Computed values

compound & system & theory & remark & result \\
\hline
F interstitial at the Al(001)/Si(001) interface & 0.42×10¹⁴ per cm² & DFT-r2SCAN & another sort of site lies lower; the contact is strongly strained; an idealized interface; this method failed its lab check & dopant segregation energy (interface minus Si bulk) -1.95 eV; dopant segregation energy (interface minus Al bulk) -1.66 eV \\
GeI2 on PdS2 & - & r2SCAN+rVV10 & - & interlayer adhesion energy 12.35 meV/Å²; d$_{interlayer}$ 3.448 Å; potential step due to the interface dipole -0.067 eV \\
SiGe(110) with a Tm overlayer & - & DFT-r2SCAN & - & interface energy E$_{int}$ -2.84 J/m² \\
MnSb(10$\bar{1}$0) (P6$_{3}$/mmc) on a BaTiO$_{3}$(11$\bar{2}$0) (R3m) substrate & - & r2SCAN+rVV10 & - & closest atomic contact across the interface 1.87 Å; interface dipole potential step ΔV 1.11 eV \\